We ran r2SCAN on tetragonal Cu<sub>2</sub>MoSe<sub>4</sub> (I-42m) and found that its direction-averaged hole mass m<sub>h</sub> (harmonic mean) is 0.729 m_e.
We ran r2SCAN+D3(BJ) on hexagonal bismuth tellurium chloride (P6<sub>3</sub>mc) and found that its direction-averaged hole mass m<sub>h</sub> (harmonic mean) is 0.799 m_e.
We ran OFR2 on Ag2Al2STe3 (C2) and found that its direction-averaged hole mass m<sub>h</sub> (harmonic mean) is 0.325 m_e.
We ran SCAN+rVV10 on MgPb2I6 (C2/m) and found that its direction-averaged hole mass m<sub>h</sub> (harmonic mean) is 0.773 m_e.
We ran rMS-RPBEl on rhombohedral HfO<sub>3</sub>Zn (R-3) (remark: doubtful) and found that its direction-averaged hole mass m<sub>h</sub> (harmonic mean) is 1.647 m_e.
We ran mBEEF on Na2CdGeO4 (I-4) and found that its direction-averaged hole mass m<sub>h</sub> (harmonic mean) is 3.090 m_e.
When tetragonal CdPb<sub>4</sub>S<sub>3</sub>Se<sub>2</sub> (I4mm) is calculated with TASK, the direction-averaged hole mass m<sub>h</sub> (harmonic mean) is 0.289 m_e.
When 1T-hafnium(IV) sulfide (P-3m1) is calculated with rev-vdW-DF2, the direction-averaged hole mass m<sub>h</sub> (harmonic mean) is 0.708 m_e.
When MoSSe (Pnnm) is calculated with LDA, the direction-averaged hole mass m<sub>h</sub> (harmonic mean) is 0.885 m_e.
We ran r2SCAN on rhombohedral GeLu<sub>4</sub>O<sub>14</sub>Sn<sub>3</sub> (R-3m) (remark: doubtful) and found that its direction-averaged hole mass m<sub>h</sub> (harmonic mean) is 1.138 m_e.
We ran sX-LDA on Mg4Ga2BiSbN8 (Pm) (remark: doubtful) and found that its direction-averaged hole mass m<sub>h</sub> (harmonic mean) is 1.449 m_e.
When monoclinic Mo<sub>2</sub>STe<sub>3</sub> (Cm) is calculated with rev-vdW-DF2, the direction-averaged hole mass m<sub>h</sub> (harmonic mean) is 1.825 m_e and the mixing enthalpy with respect to R3m MoS<sub>2</sub> and R3m MoTe<sub>2</sub> is 19.36 meV atom⁻¹.
When trigonal Hf<sub>2</sub>S<sub>3</sub>Se<sub>3</sub>Zr (P31m) is calculated with optB86b-vdW, the direction-averaged hole mass m<sub>h</sub> (harmonic mean) is 0.293 m_e.
We ran GFN1-xTB (tight binding) on lonsdaleite (C) (P63/mmc) and found that its direction-averaged hole mass m<sub>h</sub> (harmonic mean) is 0.549 m_e. As measured, C (diamond, Fd-3m) has a hole mass of 1.1 m_e (single crystal, 1e+16 carriers per cm³, 300 K, type IIb, p-type, optical).
We ran r2SCAN+D3(BJ) on a 2D slab of orthorhombic AgI<sub>3</sub>Pb (Cmc2<sub>1</sub>) (2-layer) and found that its direction-averaged hole mass m<sub>h</sub> (harmonic mean) is 1.294 m_e.
We ran r2SCAN+D3(BJ) on a sheet of LiO2Cl (P42/ncm) (2 layers) and found that its direction-averaged hole mass m<sub>h</sub> (harmonic mean) is 3.218 m_e.
When rhombohedral Al<sub>2</sub>As<sub>2</sub>In<sub>4</sub>P<sub>3</sub>Sb (R3) is calculated with MS0, the direction-averaged hole mass m<sub>h</sub> (harmonic mean) is 0.172 m_e.
We ran PBEsol on orthorhombic Al<sub>2</sub>B<sub>2</sub>GaP<sub>5</sub> (Imm2) and found that its direction-averaged hole mass m<sub>h</sub> (harmonic mean) is 0.282 m_e.
When Zr4Au4AlGa3 (P-43m) is calculated with LDA, the direction-averaged hole mass m<sub>h</sub> (harmonic mean) is 0.272 m_e.
We ran optB88-vdW on monoclinic HfMg<sub>3</sub>N<sub>6</sub>Ti<sub>2</sub> (C2/m) and found that its direction-averaged hole mass m<sub>h</sub> (harmonic mean) is 0.428 m_e.
We ran PBEsol on orthorhombic BeTe<sub>2</sub>Zn (Pna2<sub>1</sub>) and found that its direction-averaged hole mass m<sub>h</sub> (harmonic mean) is 0.317 m_e, its Voigt–Reuss–Hill shear modulus is 31.05 GPa, its Young's modulus (Voigt–Reuss–Hill average) is 78.37 GPa, its ν<sub>VRH</sub> is 0.262 and its longitudinal acoustic velocity (polycrystalline average) is 4.175 km s⁻¹.
When rhombohedral Mg<sub>2</sub>SSe<sub>4</sub>Zn<sub>3</sub> (R3m) is calculated with r2SCAN+SOC, the direction-averaged hole mass m<sub>h</sub> (harmonic mean) is 0.412 m_e.
When AgBi2S3F (P21/m) is calculated with r2SCAN+D4 (remark: doubtful), the direction-averaged hole mass m<sub>h</sub> (harmonic mean) is 0.684 m_e.
We ran rev-vdW-DF2 on monoclinic AgC<sub>8</sub>CuN<sub>6</sub> (Cm) (remark: doubtful) and found that its direction-averaged hole mass m<sub>h</sub> (harmonic mean) is 2.154 m_e.
We ran HSE06 on rhombohedral ClCsF<sub>6</sub> (R-3) (remark: doubtful) and found that its direction-averaged hole mass m<sub>h</sub> (harmonic mean) is 4.347 m_e.
We ran r2SCAN on monoclinic Ag<sub>2</sub>In<sub>2</sub>SeTe<sub>3</sub> (C2) and found that its direction-averaged hole mass m<sub>h</sub> (harmonic mean) is 0.150 m_e, its Voigt–Reuss–Hill shear modulus is 14.16 GPa, its Young's modulus (Voigt–Reuss–Hill average) is 38.32 GPa, its ν<sub>VRH</sub> is 0.353, its longitudinal acoustic velocity (polycrystalline average) is 3.280 km s⁻¹ and its polycrystalline shear wave velocity is 1.563 km s⁻¹.
We ran LDA+U on orthorhombic CdMgS<sub>3</sub>Zn (Imm2) and found that its direction-averaged hole mass m<sub>h</sub> (harmonic mean) is 0.463 m_e.
When rhombohedral strontium diiodide (R-3m) is calculated with LDA, the direction-averaged hole mass m<sub>h</sub> (harmonic mean) is 0.596 m_e.
When monoclinic InLaTe<sub>3</sub>Zn (P2<sub>1</sub>/m) is calculated with mBJ, the direction-averaged hole mass m<sub>h</sub> (harmonic mean) is 0.600 m_e.
We ran HISS on monoclinic Al<sub>3</sub>In<sub>2</sub>P<sub>4</sub>Sb (Cm) (remark: doubtful) and found that its direction-averaged hole mass m<sub>h</sub> (harmonic mean) is 0.283 m_e.
When Ta2NbSe6H3 (Cm) is calculated with mBEEF, the direction-averaged hole mass m<sub>h</sub> (harmonic mean) is 1.019 m_e.
When monoclinic aurous iodide (C2/m) is calculated with PBEsol+D3(BJ) (remark: doubtful), the direction-averaged hole mass m<sub>h</sub> (harmonic mean) is 0.245 m_e.